Calculated properties

| formula | symmetry | case | functional | remark | result |
|---|---|---|---|---|---|
| hafnium tantalum molybdenum carbide (HfTaMoC3) | P-3m1 | at p = 10 GPa | SCAN | - | mean density of states in a window of roughly ±0.4 eV centred on EF 0.324 states/eV per atom |
| magnesium nickel scandium oxide (MgNiSc4O8) | F-43m | - | PBEsol | doubtful | mean density of states in a window of roughly ±0.4 eV centred on EF 0.249 states/eV per atom; spin polarization P close to the Fermi level -99.97 % |
| AgAlTe2 | Pm | +1.5% uniaxial strain along [100] | LDA | doubtful: the average over energy may be far from the value at the Fermi level itself, and can even change the other way | mean density of states in a window of roughly ±0.4 eV centred on EF 0.472 states/eV per atom |
| gallium carbide (Ga4C) | R-3m | +1% biaxial strain in (0001), no Poisson relaxation | PBEsol | - | mean density of states in a window of roughly ±0.4 eV centred on EF 0.269 states/eV per atom |
| Al3B5N4As4 | Cm | - | optB88-vdW | doubtful: the average over energy may be far from the value at the Fermi level itself, and can even change the other way | mean density of states in a window of roughly ±0.4 eV centred on EF 0.134 states/eV per atom |
| zinc nickel oxide (ZnNi2O4) | Fd-3m | - | PBEsol | - | mean density of states in a window of roughly ±0.4 eV centred on EF 0.536 states/eV per atom; spin polarization P close to the Fermi level 81.38 %; highest spin magnetic moment among all atomic sites 0.748 Bohr magnetons; relative energy E_rel (reference: I41/a structure) -0.010 meV atom⁻¹ |
| HfGeTi2Se8 | Pmm2 | - | rVV10 | - | mean density of states in a window of roughly ±0.4 eV centred on EF 0.373 states/eV per atom |
| Sn2SeTe3 | P-6m2 | - | LDA | - | mean density of states in a window of roughly ±0.4 eV centred on EF 0.542 states/eV per atom |
| TiZrGe2Si2 | P2 | (001) biaxial strain, ε = -1% | r²SCAN | - | mean density of states in a window of roughly ±0.4 eV centred on EF 0.340 states/eV per atom; elastic strain energy 3.052 meV atom⁻¹; avg. in-plane stress (+ = tension) -2.839 GPa |
| niobium tungsten rhenium sulfide (NbW2ReS8) | Pmm2 | (010) biaxial strain, ε = -1.6% | r²SCAN+D3(BJ) | - | mean density of states in a window of roughly ±0.4 eV centred on EF 0.351 states/eV per atom; elastic strain energy 8.374 meV atom⁻¹; avg. in-plane stress (+ = tension) -4.370 GPa |
| hafnium tantalum vanadium carbide (Hf2Ta3V2C7) | R3m | - | SCAN | - | mean density of states in a window of roughly ±0.4 eV centred on EF 0.327 states/eV per atom |
| tungsten molybdenum vanadium sulfide (WMo2VS8) | Imm2 | - | PBE | - | mean density of states in a window of roughly ±0.4 eV centred on EF 0.231 states/eV per atom |
| W2TaCN2 | P3m1 | at p = 2 GPa | LDA | - | mean density of states in a window of roughly ±0.4 eV centred on EF 0.498 states/eV per atom |
| hafnium zirconium niobium oxide (HfZrNb2O8) | Pmm2 | (001) biaxial strain, ε = +2.25% | PBE | doubtful: the average over energy may be far from the value at the Fermi level itself, and can even change the other way | mean density of states in a window of roughly ±0.4 eV centred on EF 0.502 states/eV per atom |
| tungsten molybdenum tin sulfide (W2MoSnS8) | P-6m2 | - | LDA | - | mean density of states in a window of roughly ±0.4 eV centred on EF 0.094 states/eV per atom |
| NbZrTa2Si8 | Amm2 | - | optB88-vdW | - | mean density of states in a window of roughly ±0.4 eV centred on EF 0.415 states/eV per atom |